First-principles data

| Formula | Space group | System | Theory | d(La–Si) for the 2 closest Si neighboring La or its starting site [Å] | 3rd shortest La–Si distance, counting neighbors of La and of its unrelaxed position [Å] | d(La–Si) for the 4th closest Si atom among the neighbours of La and of its initial site [Å] | Distance r(La–Ge) to the nearest Ge (counting atoms neighbouring La or its initial position) [Å] |
|---|---|---|---|---|---|---|---|
| zinc-blende GeSi | F-43m | La on Ge's site, ordered model, charge -1, La relaxed off the site, like an interstitial beside a vacancy | r2SCAN | 2.85 | 3.02 | 3.04 | 3.07 |